Computed values

Calculations on ordered Zr0.5Ti0.5Si (space group Pmmm) with LDA yield a N(E) within ~0.2 eV of EF of 0.512 states/eV per atom and an average electron speed at the Fermi level of 4.624 10⁵ m/s.